Calculated properties

Crystal, Space group, System, Functional, Remark, Result
iridium, Fm-3m, "freestanding 1.78-nm-thick (111)-oriented thin film, 8 atomic layers, with 7.8 F atoms/nm² adsorbed in an ordered layer on the top face, 300 K, current along [1-21]", PBEsol + non-self-consistent spin-orbit coupling on rescaled r²SCAN geometries, not checked against measurements, ballistic-limit G/W 32.4 G₀/nm; conductance per unit cross-section in the ballistic limit 1.42 ×10¹⁵ S/m²; per-area ballistic conductance ratio (G/A)/(G/A)_bulk 0.739; fraction of bulk conductivity at the same constant scattering time 0.559; ballistic conductance relative to the clean film along the same crystal direction 0.892
Al3Ti, I4/mmm, "free-standing 0.46 nm thick (112) film, D022 structure, 2 atomic layers, 300 K, current along [11-1]", PBEsol on rescaled r²SCAN geometries, not checked against measurements; functionals differ widely on its moments, ballistic-limit G/W 2.43 G₀/nm; conductance per unit cross-section in the ballistic limit 0.412 ×10¹⁵ S/m²; per-area ballistic conductance ratio (G/A)/(G/A)_bulk 0.801; fraction of bulk conductivity at the same constant scattering time 0.714
tungsten, Im-3m, "freestanding 0.45-nm-thick (110)-oriented thin film, 2 atomic layers, 300 K, current along [1-1-1]", PBEsol + non-self-consistent spin-orbit coupling on rescaled r²SCAN geometries, not checked against measurements, ballistic-limit G/W 7.86 G₀/nm; conductance per unit cross-section in the ballistic limit 1.36 ×10¹⁵ S/m²; per-area ballistic conductance ratio (G/A)/(G/A)_bulk 1.57; fraction of bulk conductivity at the same constant scattering time 1.10
molybdenum disilicide, I4/mmm, "freestanding 1.81-nm-thick (110)-oriented thin film, 8 atomic layers, 300 K, current along [1-1-1]", r2SCAN, not checked against measurements, ballistic conductance per width G/W at -0.2 eV relative to the Fermi level 4.87 G₀/nm; ballistic conductance per width G/W at -0.1 eV relative to the Fermi level 4.40 G₀/nm; ballistic conductance per width G/W at +0.1 eV relative to the Fermi level 6.96 G₀/nm; ballistic conductance per width G/W at +0.2 eV relative to the Fermi level 6.80 G₀/nm